Task: estimate the r²SCAN+rVV10 result for Im-3m Ta(110) on I4/mcm Ta2Ni(110).
Answer: work of separation 5.17 J/m^2, shortest nearest-neighbor distance across the interface 2.64 Å and V<sub>CPD</sub> 1.01 eV

Q: What does r²SCAN+rVV10 give for Co(0001) on MgTiO3(0001) (ilmenite structure)?
A: The equilibrium interfacial distance d<sub>0</sub> is 2.28 Å.

Q: What does r²SCAN+rVV10 give for the TaS<sub>3</sub>(10-2) (P2<sub>1</sub>/m)/HfRu(100) (Pm-3m) interface?
A: The work of separation is 3.53 J/m^2, the shortest nearest-neighbor distance across the interface is 2.53 Å and the V<sub>CPD</sub> is 1.10 eV.

Task: estimate the r²SCAN+rVV10 result for the Mg(10-10) (P6<sub>3</sub>/mmc)/Nb<sub>4</sub>N<sub>5</sub>(100) (I4/m) interface.
Answer: work of separation 2.17 J/m^2, shortest nearest-neighbor distance across the interface 2.09 Å and V<sub>CPD</sub> -0.790 eV

Q: What does r²SCAN+rVV10 with HSE06 band edges give for a film of MoSe<sub>2</sub>(0001) (P6<sub>3</sub>/mmc) on AgYTe<sub>2</sub>(100) (P-42<sub>1</sub>m)?
A: The valence band lineup (MoSe<sub>2</sub> measured from AgYTe<sub>2</sub>) is 0.662 eV and the conduction band lineup (MoSe<sub>2</sub> measured from AgYTe<sub>2</sub>) is 0.626 eV.

Task: estimate the r²SCAN+rVV10 result for Fm-3m Al(111) on R-3m TlBiS2(0001) (remark: this method failed a lab check: work of separation).
Answer: work of separation 0.355 J/m^2

Task: estimate the an optimally tuned hybrid with spin-orbit coupling result for As<sub>2</sub>Mg<sub>2</sub>Zn (P3m1, no. 156).
Answer: calculated energy band gap 1.16 eV

Q: What does a dielectric-dependent hybrid + SOC give for the BaSnO<sub>3</sub>/BaHf<sub>0.5</sub>Ti<sub>0.5</sub>O<sub>3</sub> interface on a (001) BaSnO<sub>3</sub> substrate?
A: The valence band lineup (BaSnO<sub>3</sub> measured from BaHf<sub>0.5</sub>Ti<sub>0.5</sub>O<sub>3</sub>) is -0.449 eV, the calculated E<sub>g</sub>(BaSnO<sub>3</sub>) is 3.03 eV and the calculated E<sub>g</sub>(BaHf<sub>0.5</sub>Ti<sub>0.5</sub>O<sub>3</sub>) is 4.13 eV.

Q: What does HSE06 + SOC give for the Zn<sub>0.1875</sub>Mg<sub>0.8125</sub>S<sub>0.5625</sub>Se<sub>0.4375</sub>/CdMgSe (75% Cd) interface on a (001) InP substrate?
A: The conduction band lineup (Cd<sub>0.75</sub>Mg<sub>0.25</sub>Se measured from Zn<sub>0.1875</sub>Mg<sub>0.8125</sub>S<sub>0.5625</sub>Se<sub>0.4375</sub>) is -0.963 eV, the valence band lineup (Zn<sub>0.1875</sub>Mg<sub>0.8125</sub>S<sub>0.5625</sub>Se<sub>0.4375</sub> measured from Cd<sub>0.75</sub>Mg<sub>0.25</sub>Se) is -0.706 eV, the calculated E<sub>g</sub>(Zn<sub>0.1875</sub>Mg<sub>0.8125</sub>S<sub>0.5625</sub>Se<sub>0.4375</sub>) is 3.48 eV and the calculated E<sub>g</sub>(Cd<sub>0.75</sub>Mg<sub>0.25</sub>Se) is 1.81 eV.

Q: What does r²SCAN+rVV10 with HSE06 band edges give for a film of NdGaO<sub>3</sub>(001) (Pnma) on Ge(110) (Fd-3m) (remark: 4f levels left out)?
A: The valence band lineup (NdGaO<sub>3</sub> measured from Ge) is -4.65 eV and the conduction band lineup (NdGaO<sub>3</sub> measured from Ge) is 0.349 eV.

Q: What does r²SCAN+rVV10 give for Im-3m Li(110) on P63mc AlN(11-20), fit 2 (remark: this method failed a lab check: work of separation)?
A: The work of separation is 1.51 J/m^2.

Q: What does HSE06 + SOC give for the Hg<sub>0.5625</sub>Zn<sub>0.3125</sub>Cd<sub>0.125</sub>S<sub>0.125</sub>Se<sub>0.875</sub>/Hg<sub>0.1875</sub>Cd<sub>0.8125</sub>S<sub>0.8125</sub>Te<sub>0.1875</sub> interface on a (110) InP substrate?
A: The conduction band lineup (Hg<sub>0.1875</sub>Cd<sub>0.8125</sub>S<sub>0.8125</sub>Te<sub>0.1875</sub> measured from Hg<sub>0.5625</sub>Zn<sub>0.3125</sub>Cd<sub>0.125</sub>S<sub>0.125</sub>Se<sub>0.875</sub>) is 0.394 eV, the valence band lineup (Hg<sub>0.5625</sub>Zn<sub>0.3125</sub>Cd<sub>0.125</sub>S<sub>0.125</sub>Se<sub>0.875</sub> measured from Hg<sub>0.1875</sub>Cd<sub>0.8125</sub>S<sub>0.8125</sub>Te<sub>0.1875</sub>) is 0.246 eV, the calculated E<sub>g</sub>(Hg<sub>0.5625</sub>Zn<sub>0.3125</sub>Cd<sub>0.125</sub>S<sub>0.125</sub>Se<sub>0.875</sub>) is 0.645 eV and the calculated E<sub>g</sub>(Hg<sub>0.1875</sub>Cd<sub>0.8125</sub>S<sub>0.8125</sub>Te<sub>0.1875</sub>) is 1.29 eV.